CAN-type SiO2 at 365 K and 3 bar, 20% Xe in Kr, emptied to 0.02 bar; the DFT code (rVV10); working capacity: 0.566 mmol/g